Calculated properties

| formula | symmetry | method | theoretical VBM–CBM gap [eV] |
|---|---|---|---|
| Ti2N2O | Cmc21 | GGA-PBE | 2.17 |